Relaxed structures from a DFT study of an As vacancy near the interface of Al2O3 on As-terminated GaAs(001)

They can include metastable forms and reference structures, such as a clean host or a free molecule. Learned potentials proposed many of the starting structures, and made any amorphous part.

A periodic cell (Al56As55Ga48H4O78, charge -3), relaxed in r2SCAN:
241
Lattice="11.3358 0 0 0 11.3358 0 -0.0883 -0.3394 31.3893" pbc="T T T"
As 9.563 3.426 0.2
As 3.645 3.535 0.25
As 1.142 6.541 0.291
As 7.519 7.299 0.323
As 0.851 0.396 0.388
H 0.075 5.482 0.503
As 10.303 10.008 0.546
As 4.833 10.141 0.735
As 6.548 0.577 0.923
Ga 8.531 5.295 1.502
Ga 11.153 2.489 1.741
Ga 2.709 5.258 1.724
Ga 5.365 2.675 1.779
Ga 0.02 8.051 1.849
Ga 5.868 8.162 1.899
Ga 2.728 11.003 1.912
Ga 8.553 10.911 2.101
As 7.042 3.955 3.057
As 4.219 6.726 3.085
As 1.318 3.841 3.188
As 9.822 6.675 3.166
As 4.104 1.154 3.292
As 1.41 9.472 3.277
As 9.908 1.11 3.35
As 7.119 9.511 3.47
Ga 8.384 2.538 4.645
Ga 5.643 5.334 4.575
Ga 11.249 5.267 4.616
Ga 2.699 2.517 4.734
Ga 2.826 8.05 4.671
Ga 11.294 10.917 4.723
Ga 5.573 11.011 4.7
Ga 8.517 8.03 4.791
As 4.208 3.937 6.027
As 1.339 6.671 6.042
As 1.347 1.028 6.114
As 7.028 1.066 6.059
As 9.835 3.894 6.067
As 7.014 6.671 6.122
As 4.178 9.54 6.064
As 9.898 9.508 6.146
Ga 11.236 2.436 7.514
Ga 5.609 2.492 7.457
Ga 2.778 5.309 7.487
Ga 5.662 8.224 7.54
Ga 2.761 10.937 7.539
Ga 8.517 5.327 7.576
Ga 11.235 8.008 7.588
Ga 8.366 10.894 7.559
As 9.843 1.001 8.924
As 4.208 1.069 8.873
As 1.366 3.861 8.881
As 7.034 3.858 8.871
As 4.195 6.74 8.86
As 1.334 9.501 8.923
As 7.14 9.414 9.046
As 9.722 6.809 9.069
Ga 11.246 5.327 10.226
Ga 5.691 10.97 10.219
Ga 2.786 2.455 10.318
Ga 8.447 2.466 10.329
Ga 5.698 5.381 10.258
Ga 2.799 8.13 10.34
Ga 11.17 10.817 10.401
As 9.642 9.339 11.636
As 1.352 0.976 11.666
As 4.241 3.935 11.664
As 9.888 3.905 11.715
As 1.353 6.689 11.719
As 4.208 9.65 11.679
As 7.077 1.028 11.754
Ga 7.001 6.628 11.861
Ga 11.28 2.424 13.007
Ga 5.749 8.317 12.998
Ga 5.706 2.566 13.078
Ga 2.815 5.312 13.129
Ga 11.206 8.142 13.056
Ga 2.82 11.01 13.134
Ga 8.545 5.362 13.209
Ga 8.569 10.918 13.154
As 1.38 3.766 14.441
As 9.957 1.084 14.538
As 4.276 1.191 14.486
As 4.327 6.828 14.455
As 1.381 9.477 14.459
As 7.035 9.59 14.631
As 7.088 3.884 14.663
As 9.989 6.715 14.706
Ga 11.283 5.037 15.942
Ga 2.856 8.165 15.89
Ga 0.117 10.976 15.885
Ga 5.678 11.148 15.922
Ga 2.823 2.492 15.982
Ga 5.509 5.294 15.958
Ga 8.559 2.433 16.072
Ga 8.547 8.219 16.061
As 1.996 6.011 17.083
As 9.577 10.145 17.124
As 3.708 10.198 17.143
As 1.853 0.611 17.409
As 3.786 4.301 17.436
As 10.138 3.581 17.526
As 7.055 6.691 17.473
As 7.065 1.025 17.589
H 5.983 2.116 17.823
Al 8.705 5.226 18.545
H 1.459 6.108 18.533
Al 10.074 9.852 19.363
Al 4.271 10.281 19.462
O 9.756 6.132 19.643
Al 6.427 7.406 19.675
O 10.941 8.341 19.941
O 5.115 8.762 20.006
O 5.311 0.31 20.085
O 8.194 4.372 20.147
O 8.461 10.161 20.119
Al 7.301 0.159 20.182
O 2.75 2.025 20.242
O 2.289 7.547 20.199
O 2.616 10.33 20.172
Al 1.511 0.59 20.327
O 5.499 3.274 20.422
O 5.158 6.281 20.44
Al 1.234 9.1 20.355
O 0.093 10.664 20.385
Al 4.463 1.819 20.542
O 8.277 1.629 20.568
O 0.285 1.975 20.6
O 0.372 4.645 20.596
Al 1.57 5.942 20.651
Al 3.985 7.587 20.679
Al 7.263 3.094 20.8
O 2.863 4.707 20.762
O 7.767 7.77 20.759
Al 1.556 3.292 20.895
Al 9.904 4.771 20.867
Al 9.611 7.439 20.865
Al 4.607 4.726 21.106
Al 10.004 1.678 21.262
Al 7.9 9.272 21.809
O 9.724 3.291 22.052
O 9.744 6.075 22.116
O 9.626 8.901 22.124
O 1.098 9.075 22.135
O 7.208 10.938 22.079
O 1.82 0.621 22.234
O 4.426 1.725 22.324
Al 10.955 10.12 22.324
O 1.374 6.386 22.411
O 3.803 7.736 22.418
O 10.15 0.393 22.455
O 7.028 2.96 22.589
O 1.517 3.459 22.846
O 4.846 4.564 22.838
Al 3.441 0.403 22.985
Al 2.1 7.921 22.963
O 4.177 10.255 22.984
O 6.714 8.535 23.151
Al 4.975 8.815 23.249
Al 5.463 2.643 23.425
Al 8.597 3.094 23.401
Al 1.392 1.805 23.496
Al 1.345 5.092 23.607
Al 7.512 0.245 23.703
Al 9.553 5.977 23.828
O 11.188 10.291 24.145
O 8.655 1.56 24.183
O 6.027 0.965 24.348
Al 10.054 0.394 24.448
O 8.539 4.547 24.36
O 8.774 7.408 24.445
O 2.772 1.153 24.465
O 0.004 1.73 24.501
O 11.139 5.453 24.541
O 8.649 10.431 24.53
Al 4.614 5.086 24.578
O 2.752 5.62 24.568
O 2.073 8.474 24.63
Al 6.767 7.681 24.803
O 4.977 3.35 24.937
O 4.946 8.237 24.922
O 6.325 5.948 25.021
Al 9.137 8.915 25.315
Al 0.789 9.51 25.353
Al 7.556 4.923 25.843
Al 3.493 9.01 25.772
O 4.266 10.599 25.938
Al 5.618 0.385 25.979
Al 2.866 0.555 26.154
Al -0.007 1.982 26.255
Al 10.851 5.104 26.323
O 7.596 8.532 26.252
O 10.742 8.768 26.272
O 1.924 10.35 26.336
Al 2.708 6.037 26.367
O 10.319 0.527 26.464
O 4.149 5.067 26.458
O 10.631 3.467 26.648
O 9.065 5.646 26.636
Al 4.752 3.415 26.718
O 4.455 1.53 26.809
O 1.682 1.848 26.806
O 6.988 0.079 26.919
O 3.148 7.695 26.938
O 6.588 3.866 26.953
O 1.093 5.635 26.962
Al 7.735 8.402 27.982
Al 11.126 8.735 28.091
Al 10.313 0.382 28.242
O 3.815 3.189 28.386
Al 8.879 5.632 28.418
O 7.458 6.733 28.487
Al 6.93 0.152 28.638
Al 1.619 2.346 28.55
O 9.421 8.638 28.602
O 0.198 10.404 28.631
Al 4.429 1.43 28.735
O 11.122 1.868 28.746
Al 6.819 3.586 28.736
O 1.026 7.641 28.669
Al 2.956 7.724 28.736
O 8.491 4.005 28.914
O 10.545 5.46 28.883
Al 1.028 5.75 28.921
O 5.122 -0.219 28.982
O 6.236 1.942 28.97
O 2.902 5.91 29.032
O 8.797 0.044 29.087
O 2.632 0.925 29.054
O 1.084 3.898 29.197
O 7.114 9.549 29.197
O 4.843 7.806 29.26
O 2.932 9.447 29.347
Al 10.546 3.584 29.416
O 5.668 4.884 29.374
Al 3.907 4.504 29.618
Al 1.743 10.768 29.575
Al 6.119 6.587 29.735
Al 4.746 9.563 29.734
Al 8.804 9.765 29.945
H 6.847 0.391 30.85

A periodic cell (Al56As55Ga48H4O78, charge -3), relaxed in r2SCAN:
241
Lattice="11.3358 0 0 0 11.3358 0 -0.0883 -0.3394 31.3893" pbc="T T T"
As 9.559 3.468 0.209
As 3.626 3.574 0.268
As 1.138 6.587 0.3
As 7.514 7.346 0.326
As 0.852 0.434 0.394
H 0.066 5.531 0.514
As 10.294 10.05 0.56
As 4.829 10.177 0.736
As 6.542 0.616 0.927
Ga 8.525 5.342 1.497
Ga 11.155 2.535 1.739
Ga 2.697 5.304 1.731
Ga 5.353 2.711 1.78
Ga 0.016 8.1 1.852
Ga 5.864 8.206 1.902
Ga 2.73 11.047 1.91
Ga 8.548 10.961 2.105
As 7.03 4.004 3.054
As 4.216 6.768 3.089
As 1.309 3.888 3.204
As 9.815 6.723 3.169
As 4.099 1.192 3.305
As 1.416 9.517 3.283
As 9.902 1.166 3.354
As 7.113 9.562 3.477
Ga 8.378 2.603 4.641
Ga 11.236 5.322 4.622
Ga 5.614 5.357 4.574
Ga 2.694 2.562 4.743
Ga 2.838 8.099 4.673
Ga 11.309 10.983 4.706
Ga 5.574 11.06 4.714
Ga 8.508 8.076 4.783
As 1.352 6.712 6.038
As 1.345 1.078 6.128
As 7.012 1.153 6.065
As 4.192 3.975 6.053
As 9.819 3.954 6.088
As 7.001 6.703 6.107
As 4.188 9.58 6.085
As 9.901 9.57 6.115
Ga 11.235 2.501 7.524
Ga 5.593 2.552 7.516
Ga 2.757 5.346 7.516
Ga 11.305 8.134 7.527
Ga 5.611 8.17 7.538
Ga 8.434 11.026 7.492
Ga 8.419 5.325 7.582
Ga 2.774 10.993 7.55
As 4.199 1.105 8.91
As 9.835 1.09 8.941
As 1.334 3.912 8.92
As 4.143 6.77 8.911
As 9.84 6.783 8.946
As 1.357 9.557 8.929
As 7.029 9.626 8.898
As 6.974 3.934 8.977
Ga 2.762 2.484 10.359
Ga 8.411 2.507 10.389
Ga 11.246 5.332 10.364
Ga 5.555 5.421 10.415
Ga 2.822 8.232 10.412
Ga 8.375 8.2 10.409
Ga 5.557 10.974 10.377
Ga 11.269 10.964 10.351
As 1.387 1.006 11.724
As 4.175 3.914 11.742
As 7.061 1.027 11.784
As 9.78 3.978 11.802
As 1.392 6.695 11.752
Ga 7.116 6.652 11.779
As 4.409 9.403 11.822
As 9.86 9.572 11.774
Ga 11.232 2.437 13.051
Ga 5.678 2.544 13.13
Ga 11.243 8.05 13.142
Ga 2.923 10.886 13.079
Ga 2.839 5.338 13.269
Ga 8.412 10.887 13.308
Ga 8.366 5.393 13.429
As 4.46 6.864 14.384
As 6.893 9.304 14.449
As 4.283 1.108 14.494
As 1.362 3.737 14.477
As 1.407 9.452 14.46
As 9.936 1.048 14.56
As 7.021 3.809 14.782
As 9.961 6.703 14.789
Ga 2.921 8.084 15.828
Ga 5.732 10.974 15.828
Ga 0.13 10.936 15.889
Ga 2.827 2.428 15.985
Ga 11.281 4.998 15.998
Ga 5.41 5.282 15.986
Ga 8.474 8.282 16.042
Ga 8.538 2.361 16.134
As 1.998 5.968 17.12
As 3.72 10.129 17.126
As 9.586 10.144 17.136
As 1.876 0.546 17.405
As 3.741 4.228 17.479
As 7.025 6.687 17.474
As 7.054 0.894 17.567
As 10.099 3.557 17.567
H 5.924 1.945 17.774
Al 8.67 5.23 18.549
H 1.436 6.041 18.578
Al 10.082 9.837 19.366
Al 4.271 10.259 19.447
O 9.747 6.123 19.638
Al 6.428 7.391 19.678
O 10.946 8.325 19.95
O 5.119 8.751 20.023
Al 7.299 0.139 20.148
O 5.3 0.29 20.082
O 8.473 10.146 20.129
O 2.743 2.007 20.243
O 8.172 4.374 20.159
O 2.296 7.542 20.203
O 2.622 10.319 20.175
Al 1.513 0.573 20.326
O 5.492 3.253 20.416
O 5.155 6.265 20.447
Al 1.242 9.087 20.358
O 0.096 10.648 20.395
Al 4.457 1.798 20.535
O 8.268 1.615 20.551
O 0.282 1.956 20.595
O 0.363 4.629 20.599
Al 1.562 5.931 20.62
Al 3.989 7.573 20.684
Al 7.255 3.078 20.792
O 2.854 4.692 20.766
O 7.765 7.759 20.767
Al 1.549 3.28 20.884
Al 9.895 4.757 20.854
Al 9.608 7.426 20.864
Al 4.599 4.706 21.094
Al 9.996 1.663 21.246
Al 7.903 9.267 21.804
O 9.716 3.274 22.041
O 9.741 6.059 22.11
O 9.627 8.888 22.133
O 1.102 9.068 22.14
O 7.199 10.926 22.074
O 1.813 0.606 22.238
O 4.419 1.708 22.321
Al 10.956 10.11 22.315
O 1.369 6.378 22.395
O 3.806 7.724 22.425
O 10.145 0.384 22.451
O 7.02 2.944 22.582
O 1.511 3.446 22.842
O 4.839 4.54 22.831
Al 3.432 0.395 22.988
Al 2.099 7.907 22.959
O 4.153 10.24 23.035
O 6.713 8.529 23.157
Al 4.974 8.805 23.25
Al 5.452 2.641 23.414
Al 8.589 3.082 23.388
Al 1.383 1.796 23.489
Al 1.341 5.082 23.584
Al 7.5 0.238 23.693
Al 9.55 5.966 23.818
O 11.178 10.281 24.143
O 8.646 1.553 24.179
O 6.018 0.956 24.348
Al 10.044 0.387 24.427
O 8.538 4.533 24.355
O 8.774 7.394 24.448
O 2.763 1.153 24.468
O -0.006 1.723 24.498
O 11.137 5.438 24.531
O 8.64 10.428 24.528
Al 4.61 5.077 24.565
O 2.748 5.613 24.553
O 2.066 8.455 24.633
Al 6.766 7.675 24.801
O 4.985 3.347 24.937
O 4.947 8.23 24.928
O 6.321 5.941 25.013
Al 9.137 8.911 25.302
Al 0.785 9.5 25.345
Al 7.553 4.916 25.831
Al 3.492 9.007 25.764
Al 5.611 0.383 25.976
O 4.259 10.596 25.962
Al 2.856 0.549 26.153
Al -0.016 1.975 26.246
O 7.599 8.529 26.249
Al 10.851 5.096 26.307
Al 2.701 6.044 26.344
O 10.738 8.766 26.273
O 1.912 10.345 26.331
O 10.309 0.531 26.478
O 4.138 5.067 26.451
O 9.063 5.634 26.629
Al 4.75 3.419 26.713
O 10.645 3.464 26.673
O 4.449 1.535 26.81
O 1.668 1.836 26.817
O 6.98 0.082 26.922
O 3.146 7.695 26.938
O 6.585 3.874 26.957
O 1.089 5.641 26.954
Al 7.738 8.41 27.977
Al 11.124 8.745 28.087
Al 10.305 0.389 28.252
O 3.831 3.199 28.393
Al 8.878 5.634 28.407
O 7.463 6.741 28.492
Al 6.927 0.159 28.638
Al 1.595 2.344 28.556
O 9.42 8.649 28.609
O 0.194 10.411 28.644
Al 4.427 1.438 28.725
Al 6.816 3.593 28.736
O 1.022 7.647 28.664
Al 2.949 7.729 28.734
O 11.109 1.869 28.781
O 8.491 4.009 28.916
O 10.541 5.472 28.89
Al 1.024 5.755 28.898
O 5.119 -0.208 28.99
O 6.237 1.949 28.975
O 2.894 5.918 29.042
O 8.788 0.048 29.1
O 2.629 0.939 29.068
O 1.077 3.906 29.194
O 7.106 9.551 29.197
O 4.838 7.814 29.266
Al 10.535 3.596 29.409
O 5.671 4.896 29.389
O 2.927 9.454 29.355
Al 3.906 4.516 29.617
Al 1.741 10.779 29.576
Al 6.12 6.601 29.734
Al 4.743 9.571 29.732
Al 8.793 9.764 29.951
H 6.844 0.431 30.858

A periodic cell (Al56As55Ga48H4O78, charge +3), relaxed in HSE06:
241
Lattice="11.3358 0 0 0 11.3358 0 -0.0883 -0.3394 31.3893" pbc="T T T"
As 9.617 3.468 0.021
As 3.605 3.514 0.269
As 1.091 6.511 0.251
As 7.552 7.337 0.297
As 0.859 0.403 0.364
H 0.029 5.464 0.537
As 10.326 10.044 0.549
As 4.854 10.165 0.729
As 6.551 0.59 0.906
Ga 8.581 5.3 1.336
Ga 11.173 2.53 1.575
Ga 5.376 2.686 1.717
Ga 2.697 5.285 1.659
Ga 0.033 8.084 1.766
Ga 5.898 8.188 1.844
Ga 2.752 11.03 1.852
Ga 8.571 10.963 2.05
As 7.075 3.989 2.957
As 4.229 6.757 3.013
As 1.314 3.861 3.128
As 9.835 6.694 3.084
As 1.435 9.499 3.221
As 4.119 1.177 3.256
As 9.943 1.183 3.264
As 7.138 9.557 3.423
Ga 5.637 5.33 4.423
Ga 8.414 2.602 4.511
Ga 11.258 5.307 4.499
Ga 2.703 2.552 4.64
Ga 2.871 8.092 4.564
Ga 0.006 10.994 4.58
Ga 5.595 11.051 4.605
Ga 8.559 8.069 4.657
As 1.385 6.702 5.946
As 7.05 1.143 5.965
As 9.854 3.94 5.998
As 4.221 3.969 5.958
As 7.023 6.698 5.973
As 4.207 9.583 6.004
As 9.938 9.573 6.018
As 1.369 1.07 6.055
Ga 5.658 8.162 7.342
Ga 8.493 11.052 7.342
Ga 5.607 2.521 7.352
Ga 11.262 2.499 7.401
Ga 2.775 5.323 7.379
Ga 8.436 5.339 7.381
Ga 0.046 8.164 7.367
Ga 2.804 10.994 7.432
As 4.234 1.107 8.822
As 1.368 3.907 8.829
As 7.078 3.89 8.827
As 9.92 6.725 8.79
As 4.184 6.82 8.801
As 7.025 9.634 8.78
As 9.871 1.089 8.854
As 1.395 9.563 8.854
Ga 5.324 5.063 9.933
Ga 8.776 8.484 9.934
Ga 2.779 2.478 10.233
Ga 11.3 10.981 10.235
Ga 5.679 11.083 10.246
Ga 8.451 2.473 10.288
Ga -0.012 5.341 10.253
Ga 2.772 8.161 10.295
As 1.373 1.053 11.641
As 4.207 9.668 11.611
As 7.092 1.076 11.734
As 4.2 3.923 11.702
As 9.842 3.967 11.662
As 1.386 6.717 11.696
As 9.877 9.582 11.753
Ga 11.262 2.462 13.003
Ga 5.699 2.557 13.073
Ga 2.779 5.328 13.142
Ga 11.291 8.087 13.101
Ga 2.8 11.053 13.129
Ga 8.494 11.028 13.209
Ga 5.397 8.58 13.366
Ga 8.758 5.043 13.564
As 1.366 3.786 14.423
As 1.393 9.503 14.445
As 9.982 1.093 14.533
As 4.256 1.208 14.451
As 4.325 6.775 14.474
As 7.008 3.861 14.703
As 9.953 6.788 14.725
As 7.105 9.593 14.671
Ga 5.664 -0.131 15.918
Ga 2.865 8.209 15.908
Ga 0.131 10.97 15.923
Ga 2.805 2.502 15.974
Ga 11.282 5.044 15.954
Ga 8.573 2.399 16.103
Ga 5.545 5.349 16.08
Ga 8.552 8.23 16.244
As 1.983 6.093 16.97
As 3.725 10.23 17.153
As 9.563 10.206 17.171
As 1.886 0.621 17.372
As 3.717 4.361 17.408
As 7.033 1.088 17.531
As 10.163 3.579 17.497
H 5.96 2.206 17.626
As 7.081 6.674 17.55
H 1.565 6.423 18.375
Al 8.725 5.167 18.63
Al 10.009 9.839 19.469
Al 4.236 10.238 19.543
O 9.748 6.078 19.719
Al 6.372 7.372 19.779
O 10.87 8.318 19.945
O 5.034 8.689 20.009
O 5.33 0.261 20.111
O 8.204 4.286 20.15
O 8.365 10.111 20.122
O 2.205 7.439 20.246
O 2.551 10.277 20.16
O 2.724 1.939 20.281
Al 7.253 0.086 20.43
O 5.477 3.22 20.437
Al 1.163 9.039 20.412
O 0.058 10.63 20.425
Al 1.474 0.534 20.492
O 5.11 6.227 20.466
O 8.24 1.563 20.587
Al 4.442 1.767 20.611
O 0.256 1.927 20.635
O 0.358 4.594 20.642
Al 3.912 7.516 20.727
Al 7.247 3.041 20.843
O 2.844 4.641 20.824
O 7.74 7.715 20.811
Al 1.548 5.863 20.85
Al 9.592 7.394 20.94
Al 1.532 3.227 20.98
Al 9.895 4.73 20.968
Al 4.591 4.664 21.17
Al 9.982 1.63 21.323
Al 7.862 9.177 21.927
O 9.681 3.239 22.085
O 9.604 8.875 22.149
O 9.735 6.033 22.196
O 1.047 9.014 22.181
O 7.216 10.868 22.184
O 1.785 0.585 22.32
O 4.4 1.677 22.37
Al 10.927 10.089 22.43
O 10.143 0.367 22.516
O 1.32 6.334 22.547
O 3.747 7.694 22.454
O 7.009 2.879 22.61
O 1.48 3.411 22.91
O 4.853 4.499 22.876
O 4.169 10.222 22.894
Al 2.06 7.883 23.049
Al 3.424 0.36 23.06
O 6.664 8.474 23.182
Al 4.925 8.783 23.289
Al 8.564 3.033 23.447
Al 5.45 2.588 23.469
Al 1.353 1.768 23.606
Al 1.306 5.023 23.742
Al 7.521 0.196 23.813
Al 9.529 5.908 23.928
O 11.214 10.308 24.215
O 8.645 1.519 24.256
O 6.011 0.915 24.379
O 8.479 4.486 24.379
O 2.748 1.103 24.521
O 8.75 7.373 24.468
Al 10.055 0.382 24.571
O -0.031 1.775 24.633
Al 4.601 5.031 24.614
O 2.762 5.579 24.604
O 8.669 10.381 24.588
O 11.092 5.334 24.67
O 2.061 8.475 24.691
Al 6.728 7.638 24.844
O 4.956 3.297 24.968
O 6.276 5.911 25.037
O 4.92 8.225 24.955
Al 9.115 8.854 25.37
Al 0.78 9.499 25.433
Al 7.488 4.868 25.849
Al 3.48 8.983 25.832
O 4.241 10.578 25.942
Al 5.599 0.347 26.011
Al 2.854 0.521 26.208
O 7.567 8.489 26.28
O 10.728 8.723 26.31
Al -0.015 1.96 26.414
Al 2.736 6.009 26.391
O 1.917 10.319 26.431
O 10.308 0.491 26.519
O 4.148 5.013 26.499
Al 10.819 5.098 26.507
O 8.983 5.591 26.608
Al 4.731 3.363 26.741
O 4.454 1.492 26.85
O 1.709 1.846 26.833
O 6.984 0.034 26.924
O 10.618 3.441 26.99
O 6.55 3.814 26.976
O 1.141 5.587 26.966
O 3.168 7.657 26.981
Al 7.707 8.374 28.004
Al 11.111 8.656 28.124
Al 10.328 0.291 28.286
O 3.767 3.129 28.432
Al 8.828 5.626 28.383
O 7.422 6.71 28.501
Al 6.941 0.116 28.635
Al 1.729 2.339 28.574
O 10.55 5.492 28.642
O 9.401 8.579 28.633
Al 4.449 1.376 28.746
O 11.209 1.744 28.733
Al 6.81 3.549 28.742
O 1.04 7.596 28.694
O 0.186 10.313 28.681
Al 2.956 7.686 28.771
O 8.477 4.002 28.889
Al 1.049 5.714 28.887
O 5.144 -0.26 28.992
O 6.237 1.906 28.997
Al 10.552 3.515 29.033
O 8.796 -0.005 29.117
O 2.667 0.873 29.081
O 1.067 3.874 29.148
O 2.907 5.879 29.088
O 7.103 9.514 29.23
O 4.838 7.769 29.305
O 5.663 4.838 29.424
O 2.944 9.408 29.386
Al 1.754 10.725 29.535
Al 3.903 4.473 29.626
Al 6.102 6.551 29.738
Al 4.761 9.527 29.726
Al 8.793 9.712 29.95
H 6.83 0.437 30.845

A periodic cell (Al56As55Ga48H4O78, charge +1), relaxed in HSE06:
241
Lattice="11.3358 0 0 0 11.3358 0 -0.0883 -0.3394 31.3893" pbc="T T T"
As 9.603 3.481 0.039
As 3.599 3.54 0.276
As 1.083 6.527 0.262
As 7.511 7.333 0.33
As 0.837 0.407 0.386
H 0.019 5.473 0.521
As 10.301 10.049 0.568
As 4.829 10.17 0.749
As 6.527 0.596 0.927
Ga 8.551 5.298 1.387
Ga 11.134 2.542 1.629
Ga 2.677 5.294 1.693
Ga 5.351 2.695 1.753
Ga 0.007 8.079 1.8
Ga 5.856 8.189 1.89
Ga 2.723 11.029 1.893
Ga 8.542 10.963 2.086
As 7.046 3.989 3.006
As 9.808 6.695 3.12
As 4.182 6.765 3.074
As 1.287 3.874 3.162
As 4.095 1.181 3.283
As 9.906 1.183 3.309
As 1.399 9.498 3.258
As 7.109 9.556 3.456
Ga 5.619 5.35 4.487
Ga 8.376 2.596 4.59
Ga 11.233 5.315 4.564
Ga 11.3 10.983 4.642
Ga 2.677 2.555 4.679
Ga 2.801 8.089 4.653
Ga 8.522 8.064 4.716
Ga 5.567 11.053 4.659
As 7.024 1.12 6.038
As 4.189 3.979 5.99
As 7.002 6.699 6.045
As 4.178 9.579 6.046
As 1.337 1.073 6.084
As 9.818 3.958 6.053
As 1.29 6.723 6.055
As 9.898 9.562 6.08
Ga 5.574 2.529 7.399
Ga 11.233 2.503 7.448
Ga 2.741 5.332 7.428
Ga 5.652 8.2 7.429
Ga 8.449 5.376 7.499
Ga 2.761 10.987 7.476
Ga 8.452 10.995 7.456
Ga 11.22 8.137 7.555
As 4.184 1.124 8.839
As 4.162 6.82 8.827
As 9.856 1.08 8.89
As 1.323 3.929 8.865
As 7.062 3.881 8.862
As 1.365 9.549 8.897
As 7.032 9.587 8.898
As 9.691 6.818 9.049
Ga 5.348 5.103 9.991
Ga 5.614 11.057 10.235
Ga 2.74 2.488 10.264
Ga 8.432 2.455 10.334
Ga 11.257 5.384 10.27
Ga 2.795 8.196 10.348
Ga 11.253 10.941 10.282
Ga 8.107 8.147 10.635
As 1.391 1.006 11.659
As 7.097 1.016 11.747
As 4.207 3.902 11.711
As 9.86 3.939 11.686
As 1.398 6.707 11.709
As 9.831 9.544 11.739
As 4.311 9.588 11.672
Ga 6.116 8.165 12.668
Ga -0.025 2.454 13.024
Ga 5.741 2.538 13.065
Ga 11.288 8.111 13.078
Ga 2.893 11.002 13.111
Ga 2.869 5.371 13.165
Ga 8.558 10.988 13.256
Ga 8.751 5.084 13.525
As 4.557 6.86 14.261
As 1.423 3.799 14.422
As 1.438 9.501 14.412
As 4.302 1.192 14.455
As 10.028 1.098 14.562
As 7.081 9.5 14.551
As 7.06 3.838 14.703
As 9.989 6.784 14.722
Ga 3.029 8.191 15.706
Ga -0.004 5.058 15.948
Ga 0.187 10.955 15.912
Ga 5.711 11.114 15.853
Ga 2.859 2.504 15.966
Ga 5.556 5.375 15.956
Ga 8.619 2.391 16.131
Ga 8.543 8.265 16.15
As 2.089 6.134 16.863
As 3.759 10.192 17.11
As 9.609 10.19 17.144
As 1.942 0.603 17.368
As 3.786 4.392 17.357
As 7.07 1.004 17.52
As 10.191 3.614 17.52
As 7.086 6.695 17.506
H 5.972 2.094 17.65
H 1.763 6.591 18.259
Al 8.725 5.206 18.598
Al 10.036 9.838 19.425
Al 4.245 10.242 19.484
O 9.748 6.104 19.709
Al 6.39 7.379 19.733
O 10.892 8.327 19.954
O 5.053 8.704 19.998
O 5.318 0.271 20.083
O 8.201 4.317 20.139
O 8.403 10.12 20.115
O 2.221 7.455 20.24
O 2.573 10.284 20.153
Al 7.272 0.109 20.317
O 2.731 1.966 20.271
Al 1.488 0.55 20.441
O 5.483 3.23 20.423
Al 1.183 9.056 20.397
O 0.071 10.642 20.416
O 5.125 6.24 20.457
O 8.257 1.586 20.562
Al 4.449 1.774 20.583
O 0.266 1.943 20.615
O 0.364 4.616 20.632
Al 3.933 7.533 20.707
Al 7.254 3.057 20.815
O 2.849 4.659 20.812
Al 1.555 5.883 20.831
O 7.742 7.734 20.796
Al 9.893 4.749 20.936
Al 9.593 7.413 20.928
Al 1.537 3.246 20.954
Al 4.598 4.677 21.144
Al 9.989 1.647 21.294
Al 7.871 9.217 21.875
O 9.691 3.256 22.065
O 9.606 8.891 22.147
O 7.213 10.902 22.126
O 9.739 6.045 22.184
O 1.062 9.035 22.17
O 1.788 0.604 22.294
O 4.409 1.684 22.351
O 3.764 7.71 22.439
Al 10.934 10.108 22.394
O 10.151 0.389 22.499
O 1.331 6.353 22.534
O 7.014 2.899 22.589
O 1.48 3.429 22.897
O 4.85 4.507 22.859
O 4.148 10.23 22.942
Al 3.42 0.379 23.038
Al 2.075 7.903 23.027
O 6.68 8.51 23.172
Al 4.939 8.798 23.275
Al 5.452 2.606 23.444
Al 8.569 3.051 23.419
Al 1.351 1.783 23.577
Al 1.309 5.041 23.724
Al 7.519 0.214 23.758
Al 9.534 5.922 23.911
O 8.644 1.536 24.227
O 11.21 10.319 24.192
O 6.018 0.927 24.364
O 8.486 4.498 24.368
Al 10.052 0.397 24.539
O 2.746 1.124 24.503
O 8.753 7.383 24.463
O -0.028 1.786 24.614
Al 4.604 5.042 24.598
O 2.764 5.587 24.596
O 8.663 10.404 24.565
O 11.096 5.351 24.66
O 2.062 8.477 24.677
Al 6.741 7.656 24.827
O 4.929 8.234 24.943
O 4.969 3.31 24.955
O 6.283 5.925 25.022
Al 9.117 8.878 25.347
Al 0.781 9.511 25.406
Al 7.493 4.88 25.836
Al 3.486 8.997 25.811
O 4.246 10.591 25.944
Al 5.607 0.361 25.997
Al 2.855 0.535 26.19
O 7.576 8.507 26.271
O 10.729 8.744 26.294
Al -0.015 1.975 26.393
Al 2.738 6.022 26.384
O 1.916 10.334 26.4
O 10.307 0.509 26.508
O 4.151 5.025 26.485
Al 10.82 5.109 26.498
O 8.983 5.603 26.605
Al 4.737 3.376 26.731
O 4.455 1.507 26.839
O 1.707 1.855 26.828
O 6.979 0.05 26.929
O 10.621 3.453 26.973
O 6.554 3.829 26.969
O 1.141 5.602 26.96
O 3.17 7.673 26.969
Al 7.715 8.396 27.999
Al 11.115 8.681 28.11
Al 10.328 0.313 28.276
O 3.771 3.146 28.425
Al 8.826 5.641 28.38
O 7.428 6.734 28.508
Al 6.936 0.126 28.641
Al 1.718 2.349 28.572
O 10.548 5.504 28.64
O 9.409 8.603 28.625
Al 4.444 1.391 28.743
O 11.204 1.764 28.736
Al 6.806 3.566 28.74
O 1.038 7.613 28.679
O 0.189 10.337 28.671
Al 2.955 7.705 28.761
O 8.475 4.016 28.883
Al 1.047 5.732 28.889
O 5.136 -0.246 29
O 6.233 1.922 28.991
O 8.799 0.017 29.11
O 2.66 0.889 29.082
Al 10.548 3.531 29.058
O 1.065 3.89 29.142
O 2.907 5.895 29.074
O 7.114 9.536 29.224
O 4.834 7.793 29.301
O 5.662 4.859 29.409
O 2.929 9.425 29.385
Al 3.903 4.487 29.63
Al 1.742 10.745 29.562
Al 6.1 6.572 29.748
Al 4.739 9.547 29.746
Al 8.8 9.737 29.951
H 6.816 0.426 30.862
